Simulation summary

| Crystal | Space group | Case | Theory | Result |
|---|---|---|---|---|
| ZrTiN2 | R-3m | neutral N vacancy, 28-atom cell | r2SCAN meta-GGA | average nearest-neighbor outward relaxation at the defect site 0.077 angstrom; largest atomic shift in the host crystal 0.116 angstrom |
| monoclinic Pt4Tl2Bi3I3 | Cm | - | PET-MAD-S 1.6+D3(BJ) (machine-learned potential) | B0 29 GPa |